amorphous GeSe2, reaction Se-Se + CH3OH → Se-OCH3 + H-Se of one molecule with one Se-Se bond, at one 2.31 Å bond picked for a low product, with the attacked Se bonded to 1 Se and 1 Ge, and the leaving Se to 1 Se and 1 Ge at an angle of 108° to the bond; transition-state theory on r2SCAN+rVV10 (remark: not checked against measurements; a learned potential made the glass; the highest of 2 saddles; no tunnelling or back reaction); log10 of the prefactor in s⁻¹ (including the zero-point term, 25 °C) 13.9; log10 of the rate constant in s⁻¹ (once the molecule is beside the bond, 400 °C) -5.8; log10 of the rate per bond in s⁻¹ (in equilibrium with the gas at 1 bar, 400 °C) -10.1; log10 of the prefactor in s⁻¹ (including the zero-point term, 400 °C) 12.8; log10 of the rate constant in s⁻¹ (once the molecule is beside the bond, 900 °C) 1.8; log10 of the rate per bond in s⁻¹ (in equilibrium with the gas at 1 bar, 900 °C) -3.7